Simulation summary

When Mn2GeTe4 [I-42m] is calculated with DFT-PBEsol, the S-wave velocity of the polycrystalline material is 1.417 km/s and the θ$_D$ from elastic constants is 152.4 K.

We ran DFT-HSE06 on TiIrPtAu [Pmmm] and found that its S-wave velocity of the polycrystalline material is 2.649 km/s and its θ$_D$ from elastic constants is 355.8 K.

We ran DFT-PBEsol on Ti$_3$VC$_4$ [Pm$\bar{3}$m] and found that its S-wave velocity of the polycrystalline material is 6.180 km/s and its θ$_D$ from elastic constants is 957.5 K.

We ran PET-MAD-S 1.6 (machine-learned potential) on La$_4$Y$_4$BiSb$_3$ [I4mm] and found that its S-wave velocity of the polycrystalline material is 2.022 km/s and its θ$_D$ from elastic constants is 212.5 K.

We ran DFT-r2SCAN on MgSnPAs [I2$_1$2$_1$2$_1$] and found that its S-wave velocity of the polycrystalline material is 2.639 km/s and its θ$_D$ from elastic constants is 295.3 K.

When MgZnZr$_6$O$_2$ [Fm$\bar{3}$m] is calculated with BEEF-vdW, the S-wave velocity of the polycrystalline material is 1.520 km/s and the θ$_D$ from elastic constants is 196.4 K.

When AgSbS2 [Pnma] is calculated with rVV10, the S-wave velocity of the polycrystalline material is 1.474 km/s and the θ$_D$ from elastic constants is 169.7 K.

When Sr$_2$ThCu$_2$S$_5$ [C2/m] is calculated with DFT-PBEsol, the S-wave velocity of the polycrystalline material is 2.305 km/s and the θ$_D$ from elastic constants is 275.0 K.

We ran DFT-PBEsol on SnSi$_5$ [Cmc2$_1$] and found that its S-wave velocity of the polycrystalline material is 3.495 km/s and its θ$_D$ from elastic constants is 404.2 K.

When Mg$_2$SiTe$_3$Se [Cm] is calculated with SevenNet-0 (machine-learned potential) (remark: doubtful: it relaxed to a cell whose proportions differ from the given one's by over 8%), the S-wave velocity of the polycrystalline material is 1.532 km/s and the θ$_D$ from elastic constants is 160.3 K.

We ran MACE-MPA-0 (machine-learned potential) on MgHgSn$_2$As$_3$P [P1] and found that its S-wave velocity of the polycrystalline material is 1.655 km/s and its θ$_D$ from elastic constants is 182.8 K.

When ScSbS$_2$F$_2$ [Pmn2$_1$] is calculated with HSE06+D3(BJ), the S-wave velocity of the polycrystalline material is 1.914 km/s and the θ$_D$ from elastic constants is 234.9 K.